Simulation summary

Within vdW-DF-cx, rock-salt PbSe (+1% biaxial strain in the (110) plane) is found to have a lowest optical phonon at the zone centre (negative if imaginary) of 51.04 cm⁻¹.
Within r2SCAN meta-GGA, MgAs₂ [I4₁22] (at 2 GPa) is found to have a lowest optical phonon at the zone centre (negative if imaginary) of 83.17 cm⁻¹, a mean lattice thermal conductivity at 300 K of 6.510 W/(m K), a lattice thermal conductivity across the c axis at 300 K of 5.516 W/(m K), a lattice thermal conductivity along the c axis at 300 K of 8.496 W/(m K) and a mean lattice thermal conductivity at 300 K with a single isotope of each element of 6.559 W/(m K).
Within r2SCAN meta-GGA, CsRbLu₂O₄ [P-6m2] is found to have a lowest optical phonon at the zone centre (negative if imaginary) of 37.56 cm⁻¹, a mean electronic relative permittivity of 3.749, a long-wavelength refractive index (mean over directions) of 1.936 and a birefringence (extraordinary less ordinary index) of -0.076.
Within DFT (PBEsol), Ba₃Mg₂Cu₂As₄ [P-3m1] is found to have a lowest optical phonon at the zone centre (negative if imaginary) of 47.30 cm⁻¹.
Hf2Pt2ZnHg [C2/m] (-0.8% biaxial strain in the (001) plane) was studied in r2SCAN meta-GGA, where its lowest optical phonon at the zone centre (negative if imaginary) equals 55.69 cm⁻¹.
Ca₂CdNSb [P4/mmm] (on the lattice of Ca2ZnNSb) was studied in PET-MAD-S 1.6 (machine-learned potential), where its lowest optical phonon at the zone centre (negative if imaginary) equals -63.13 cm⁻¹.
Within MACE-MPA-0 (machine-learned potential), InAlPSb [R3m] (+2.4% uniaxial strain along [1-100]) is found to have a lowest optical phonon at the zone centre (negative if imaginary) of 32.06 cm⁻¹.
Within PET-OMat-S (machine-learned potential), CdHg3Te4 [I-42m] (+2.25% shear strain between [001] and [110]) is found to have a lowest optical phonon at the zone centre (negative if imaginary) of 24.47 cm⁻¹.
Within PET-OMAD-S+D3(BJ) (machine-learned potential), PbBrI [R-3m] (+1% biaxial strain in the (0001) plane) is found to have a lowest optical phonon at the zone centre (negative if imaginary) of 20.18 cm⁻¹.
Ca₄BiTe₂I [I4/mmm] was studied in DFT (PBEsol), where its lowest optical phonon at the zone centre (negative if imaginary) equals 47.32 cm⁻¹.
Within HSE06+D3(BJ), In₂Ga₂Se₃Te [Cm] is found to have a lowest optical phonon at the zone centre (negative if imaginary) of 45.25 cm⁻¹.
Within SevenNet-l3i5 (machine-learned potential), MoFe₂ScN [P4/mmm] (remark: not the ground state) is found to have a lowest optical phonon at the zone centre (negative if imaginary) of -224.0 cm⁻¹.